Compound	Symmetry	Case	Theory	Volume [Å³/atom]
Ag3SeO3F3	R3	-	r2SCAN+rVV10	14.0
LiNaSe2Zn	P3m1, #156	-	SevenNet-0+D3(BJ) (machine-learned potential)	20.2
Au2Cr	Pnma, #62	at 3 GPa	HSE06	16.8
Hf2Ti2In	Pmmm	+2% biaxial strain in the (001) plane	PET-OMAD-S (machine-learned potential)	20.0
Pt3Rh	Pm-3m, #221	-	PBEsol	14.6
CrMoN4V2	P-3m1, #164	-1% biaxial strain in the (0001) plane	PET-OMAD-S (machine-learned potential)	8.4
K2LaNb5O15	P4/mbm	-1.2% biaxial strain in the (001) plane	PBEsol	13.2
RuTa5	C2/m, #12	-1% biaxial strain in the (001) plane	MACE-MPA-0 (machine-learned potential)	17.2